1. carbon [Fd-3m, #227]: GW (G0W0@LDA) calculated direct band gap 7.387 eV [measured: smallest direct gap 7.3 eV (diamond, 298 K)]
2. Ti7NiSi8 [Cm, #8]: PBE smallest first-neighbour distance of silicon 2.385 Å, largest Si–ligand distance in the first coordination shell 2.971 Å
3. octalithium plumbate [R-3, #148], ε_[0001] = -1.6%, uniaxial: PBEsol (remark: doubtful) hole eff. mass (directional harmonic avg.) 2.216 m_0
4. Cs4V2S5 [Cm], -2.4% biaxial strain in the (010) plane: PBE (remark: doubtful) density of states N(E) averaged over approximately EF ± 0.4 eV 0.343 states/eV per atom, spin polarization near the Fermi level 96.84 %
5. B2 LaMg [Pm-3m, #221]: PBEsol+D3(BJ) E_form -0.07 eV per atom [measured: formation enthalpy -24.3 kJ/mol (β-brass type, 292 K)]
6. CdZnS2 [P3m1]: PET-OMAD-S (machine-learned potential) mean atomic volume 21.9 Å³/atom
7. GaIn5N6 [P3m1, #156]: PET-MAD-S 1.6 (machine-learned potential) E_form -0.18 eV per atom
8. ScGaO3 [R3c], -3% uniaxial strain along [0001]: PW91 calculated direct band gap 4.056 eV